| crystal | space group | functional | remark | mixing enthalpy with respect to C2/m GaS and C2/m AlS [meV per atom] |
|---|---|---|---|---|
| AlGa2S3 | Cm | TPSSh | doubtful: it includes the strain energy of another functional's geometry | -9.860 |
| Al₂GaS₃ | C2/m | r2SCAN | doubtful: it includes the strain energy of another functional's geometry | -10.73 |